Calculated properties

| Compound | Symmetry | System | Method | Remark | Result | experimental value |
|---|---|---|---|---|---|---|
| GeBiSbTe4 | R-3m | - | r2SCAN+rVV10 | - | lattice parameter a 4.292 Å; unit-cell edge length c 83.68 Å; ρ_calc 6.819 g/cm³; mean nearest-neighbour (NN) spacing 3.004 Å; shortest Te–neighbor distance in the first coordination shell 2.984 Å; distance from tellurium to the furthest atom in its first coordination sphere 3.254 Å | - |
| CaFCl | P4/nmm | (001)-plane biaxial strain: -1.5% | PBEsol0 | - | theoretical direct gap Eg,dir 7.788 eV | - |
| Ga2Zn3Pt3 | Pmm2 | - | DFT (PBE) | - | volume per atom 15.2 Å³/atom | - |
| ordered Cd0.25Hg0.75Se | P-43m | (001)-plane biaxial strain: -1.5% | DFT (r2SCAN) | - | volume per atom 29.3 Å³/atom | - |
| ordered In0.5Al0.5P | P-4m2 | - | HSEsol | - | theoretical bandgap 2.20 eV | In0.5Al0.5P (alloy, F-43m): smallest direct gap 2.61 eV (film, 6e+17 carriers per cm³, p-type cladding layer in laser structure, photoreflectance) |
| Re2S3Se | P-3m1 | - | MACE-MPA-0 (machine-learned potential) | doubtful: it includes the strain energy of another functional's geometry | ΔEf -0.25 eV atom⁻¹ | - |
| MnTiZr | Imma | - | DFT (PBEsol) | doubtful: it includes the strain energy of another functional's geometry | ΔEf -0.16 eV atom⁻¹ | - |
| ordered PbS0.5Se0.5 | - | freestanding sheet, uniaxial ΔL/L0 = +1% along the in-plane direction orthogonal to a shortest lattice vector | DFT (PBE) | without LO-TO splitting | highest phonon wavenumber at q = 0 (without LO–TO splitting) 237 1/cm | - |
| ordered Sn0.25Ge0.75Se | Cm | applied [001]–[010] shear of +4.5% | RPBE | - | strain energy Es 4.610 meV/atom; shear stress 1.237 GPa | - |
| NiAl3 | R-3m | +1.5% biaxial strain in the (0001) plane | rSCAN | doubtful | average vF 6.644 10⁵ m/s | - |
| WTiMoS6 | - | sheet, +0.5% uniaxial strain in its plane, at right angles to a shortest lattice vector | GFN1-xTB (tight binding) | - | strain energy Es 0.250 meV/atom; uniaxial stress as force per unit width (positive for tension) 0.319 N/m | - |
| Al2Sc3InN6 | P3m1 | - | SevenNet-0 (machine-learned potential) | - | single-crystal elastic constant C44 53.42 GPa; Poisson's ratio νH in the Hill approximation 0.340; polycrystalline longitudinal sound velocity 7.464 km s⁻¹; aggregate shear-wave velocity VS 3.674 km s⁻¹; elastic-constant Debye temperature TD 515.8 K | - |